Computed values

## the gas-phase protolysis Al(CH3CH(CH3)O)(CH3)2 + HI → Al(CH3)2I + CH3CH(CH3)OH
ωB97X-D3(BJ) results
r(Al–I) for the bond formed in the first product: 2.47 angstrom
first-product Mayer bond order for the newly created Al–I bond: 1.13
Hirshfeld partial charge on the Al atom of the first product: 0.53 e
length of the newly formed H–O bond in the second product: 0.96 angstrom
Mayer's bond order for the new hydrogen-oxygen bond in the second-listed product: 0.98

## the product complex of the gas-phase ligand exchange SiH2I2 + AlH3 → SiH3I + AlH2I, singlet
ωB97X-D3(BJ) results
Al-I internuclear distance for the bond formed in going from reactants to products: 2.50 angstrom
Al–I Mayer BO (bond made in the reaction): 1.03

## intermediate minimum on the potential energy surface for the gas-phase ligand exchange HfI₄ + Al(CH₃)₃ → Hf(CH₃)I₃ + Al(CH₃)₂I, singlet, with both the old and the new bonds
ωB97X-D3(BJ) results
Al-I internuclear distance for the bond formed in going from reactants to products: 2.60 angstrom
Al–I Mayer BO (bond made in the reaction): 0.64

## metathesis reaction RhCl₃ + AlI₃ → RhCl₂I + AlClI₂ in the gas phase
ωB97X-D3(BJ) results
d(Al–I) of the reacting bond in the second reactant: 2.43 angstrom
Mayer bond order (MBO) of the reactive Al–I bond in the second reactant: 1.29
aluminum partial charge in reactant 2 (Hirshfeld scheme): 0.35 e

## exit-channel complex of the gas-phase TaI₅ + AlCl₃ → TaClI₄ + AlCl₂I ligand exchange, singlet
ωB97X-D3(BJ) results
Al-I internuclear distance for the bond formed in going from reactants to products: 2.44 angstrom
Al–I Mayer BO (bond made in the reaction): 1.23

## activated complex through which SiH₂I₂ and Al(CH₃)₃ exchange ligands in the gas phase to form SiH₂ICH₃ and Al(CH₃)₂I, singlet path
ωB97X-D3(BJ) results
distance between the Al and I atoms of the bond being made: 2.61 angstrom
Al–I Mayer bond order (forming bond): 0.62

## metathesis reaction TaI₅ + Al(CH₃)₃ → Ta(CH₃)I₄ + Al(CH₃)₂I in the gas phase
ωB97X-D3(BJ) results
length of the newly formed Al–I bond in the second product: 2.47 angstrom
Mayer's bond order for the new aluminum-iodine bond in the second-listed product: 1.13
charge on the aluminum centre in the second product by Hirshfeld partitioning: 0.53 e

## exit-channel complex of the gas-phase NbI₅ + Al(CH₃)₃ → Nb(CH₃)I₄ + Al(CH₃)₂I ligand exchange, singlet
ωB97X-D3(BJ) results
Al-I internuclear distance for the bond formed in going from reactants to products: 2.64 angstrom
Al–I Mayer BO (bond made in the reaction): 0.60

## intermediate minimum on the potential energy surface for the gas-phase ligand exchange HfI₄ + AlH(CH₃)₂ → HfHI₃ + Al(CH₃)₂I, singlet, with both the old and the new bonds
ωB97X-D3(BJ) results
Al-I internuclear distance for the bond formed in going from reactants to products: 2.67 angstrom
Al–I Mayer BO (bond made in the reaction): 0.50